{"formula": "AsSb2Sn3", "sg": "I4/mmm", "xc": "r2SCAN+rVV10", "⟨V_Bader⟩(Sn) [Å³]": 24.2, "⟨V_Bader⟩(Sb) [Å³]": 30.5, "⟨V_Bader⟩(As) [Å³]": 27.4}
{"formula": "As2Ni7Sb2Zn", "sg": "I4/mmm", "xc": "r2SCAN", "⟨V_Bader⟩(Ni) [Å³]": 12.3, "⟨V_Bader⟩(Zn) [Å³]": 10.8, "⟨V_Bader⟩(Sb) [Å³]": 22.2, "⟨V_Bader⟩(As) [Å³]": 20.2}
{"formula": "Al8Au4GaSr", "sg": "P4mm", "xc": "r2SCAN", "⟨V_Bader⟩(Sr) [Å³]": 18.5, "⟨V_Bader⟩(Au) [Å³]": 37.4, "⟨V_Bader⟩(Ga) [Å³]": 27.6, "⟨V_Bader⟩(Al) [Å³]": 8.9}
{"formula": "Fe5RuIr6", "sg": "Immm", "xc": "r2SCAN", "⟨V_Bader⟩(Fe) [Å³]": 9.5, "⟨V_Bader⟩(Ru) [Å³]": 13.2, "⟨V_Bader⟩(Ir) [Å³]": 16.8}